[HSE06] PbCdEu(11-20) (space group P6₃mc, no. 186), film 10.0 angstroms in thickness: spin polarisation near the Fermi level = 56.94 %, largest spin moment on one atom = 7.004 μB
[PBEsol] ScIrCoGa (space group F-43m), (110) surface, 10.7 Å film (remark: doubtful): spin polarisation near the Fermi level = -16.78 %
[HSE06] CoGe(100) (space group Pnma, no. 62), film 10.7 angstroms in thickness: spin polarisation near the Fermi level = 31.45 %, largest spin moment on one atom = 1.883 μB
[PBEsol] GaIrSr₂O₆ (space group C2/m, no. 12), neutral native oxygen interstitial, supercell of 30 atoms (remark: doubtful): spin polarisation near the Fermi level = -10.59 %
[r2SCAN] LaEuI₄ (space group C2/c, no. 15): spin polarisation near the Fermi level = 25.95 %, largest spin moment on one atom = 6.995 μB
[r²SCAN+rVV10] Zr3Co2Zn (space group P4/mmm), neutral Co-on-Zr antisite (next to 8 Co and 6 Zr), 24-atom cell: spin polarisation near the Fermi level = 39.12 %, largest spin moment on one atom = 2.147 μB
[PBEsol] Zr2Ti2VN5 (space group R3m), S substituting for N (next to 3 V and 3 Zr), 1 in 20 (remark: doubtful: the cells may be in different spin or electronic states, so their differences needn't come from the stated change): spin polarisation near the Fermi level = 1.29 %, net spin moment of the cell = 0.415 μB, largest spin moment on one atom = 0.508 μB
[HSE06] NiBiF₆ (space group R-3, no. 148) (remark: doubtful): spin polarisation near the Fermi level = -90.70 %
[HSE06] Heusler Ni₂LiGe, nickel-site manganese, 1/16 substitution: spin polarisation near the Fermi level = 23.59 %, largest spin moment on one atom = 4.234 μB
[r2SCAN] Rb2CrF6 (space group Fm-3m): spin polarisation near the Fermi level = 100 %
[OFR2] NiFeSr₂O₆ (space group Fm-3m, no. 225) (remark: doubtful): spin polarisation near the Fermi level = -22.67 %
[PBEsol] AgEuP (space group P6₃/mmc, no. 194), neutral europium-site vacancy, supercell of 24 atoms: spin polarisation near the Fermi level = 97.86 %, net spin moment of the cell = 47.19 μB, largest spin moment on one atom = 6.724 μB
[r2SCAN] Ni₃Co₅ (space group Cmmm, no. 65): spin polarisation near the Fermi level = -70.64 %, largest spin moment on one atom = 1.943 μB
[EV93] VNb₂TaN₄(11-20) (space group P-6m2, no. 187), film 5.8 angstroms in thickness: spin polarisation near the Fermi level = 10.09 %, largest spin moment on one atom = 0.948 μB
[PBEsol] RuU₂C₂(001) (space group I4/mmm, no. 139), film 12.3 angstroms in thickness (remark: doubtful): spin polarisation near the Fermi level = 51.46 %
[r2SCAN] VHf₃CN₃ (space group Amm2, no. 38), neutral vanadium-on-hafnium antisite defect (next to 1 C and 5 N), supercell of 32 atoms: spin polarisation near the Fermi level = 21.37 %